Within DFT-HSE06, a C vacancy near the interface of SiO2 on 4H-SiC(11-20) (2.2 Å into the 4H-SiC from interface 2, at a site bonded to 4 Si) (remark: one site in one model; one charge is only metastable; the defect moves or rebonds away from this site; a charge may be bound only by the small cell; this method missed its lab check) is found to have a vertical (-1 → 0) level relative to the valence band maximum of 4H-SiC of 3.33 eV, a Franck-Condon shift in the final state of the -1 → 0 charge transition of 0.12 eV and an offset ΔQ of the potential energy minima in the configuration coordinate diagram, 0/-1 of 0.6 amu^½ Å.